Within HSE06, Sr3Be2O3Te2 in R32 is found to have a magnetic moment per atom of 0.00 μ_B/atom.
Within r²SCAN+rVV10, SnSi7 in I-42m is found to have a magnetic moment per atom of 0.00 μ_B/atom.
Within r²SCANh, tetragonal TiZn<sub>16</sub>Sn<sub>7</sub>Si<sub>8</sub>P<sub>32</sub> in No. 81 is found to have a magnetic moment per atom of 0.00 μ_B/atom.
Within r2SCAN, BiZnCl4 in P4/nnc is found to have a magnetic moment per atom of 0.00 μ_B/atom.
rhombohedral ordered ZnSe<sub>0.2</sub>S<sub>0.8</sub> in No. 160 was studied in HSE06+D3, where its magnetic moment per atom equals 0.00 μ_B/atom.
monoclinic AgHgCdGaS<sub>4</sub> in No. 7 was studied in r2SCAN, where its magnetic moment per atom equals 0.00 μ_B/atom.
cubic K<sub>2</sub>Pb<sub>2</sub>O<sub>3</sub> in No. 199 was studied in vdW-DF-cx, where its magnetic moment per atom equals 0.00 μ_B/atom.
Within r²SCAN+rVV10, Cs2K3Mg4F13 in I4/mmm is found to have a magnetic moment per atom of 0.00 μ_B/atom.
CuHgTeBr in Pmma was studied in HSE06+D3, where its magnetic moment per atom equals 0.00 μ_B/atom.
trigonal Ge<sub>2</sub>Te<sub>3</sub> in No. 162 was studied in r²SCAN+rVV10, where its magnetic moment per atom equals 0.00 μ_B/atom.
orthorhombic In<sub>2</sub>AlN<sub>3</sub> in No. 44 was studied in r2SCAN, where its magnetic moment per atom equals 0.00 μ_B/atom.
cubic WFeGe in No. 216 was studied in r²SCAN+rVV10, where its magnetic moment per atom equals 0.00 μ_B/atom.